DFT results

Compound	Case	Functional	Remark	Result
SiH2(NHtBu)2 adsorbed on amorphous SiO2 with 4.1 Si-CH3 per nm²	coverage 0.69 per nm², intact	r2SCAN+rVV10	one small patch, and a learned potential made the glass	E_def,surf 0.01 eV; distortion energy of the adsorbate, E_dist,ads 0.03 eV; interaction energy of adsorbate and substrate frozen in their adsorbed geometries -0.68 eV; ΔEc,nl on adsorption (nonlocal dispersion term) -0.45 eV
N2 precursor or reactant on a fluorinated α-Al2O3(0001) surface with 15.3 bridging fluorine atoms per nm²	coverage 0.73 per nm², intact	r2SCAN+rVV10	-	E_def,surf 0.00 eV; distortion energy of the adsorbate, E_dist,ads 0.00 eV; interaction energy of adsorbate and substrate frozen in their adsorbed geometries -0.10 eV; ΔEc,nl on adsorption (nonlocal dispersion term) -0.08 eV; change in zero-point vibrational energy on adsorption 0.01 eV; top harmonic vibrational wavenumber of the adsorbate 2429 cm⁻¹